Formula, Space group, Theory, Result
Sr2LaGe6, #191, r²SCAN, R(450 nm) 51 %; R(550 nm) 55 %; R(633 nm) 55 %; R(650 nm) 54 %
Zn2BeO3, Imm2, r²SCAN, EFG tensor eigenvalue Vzz for Zn -2.05 ×10²¹ V/m²; asymmetry parameter of the electric field gradient at Zn 0.98; abs(CQ) for Zn 6.06 MHz; highest-frequency Zn NQR line 1.61 MHz; EFG tensor eigenvalue Vzz for Be -0.20 ×10²¹ V/m²; asymmetry parameter of the electric field gradient at Be 0.56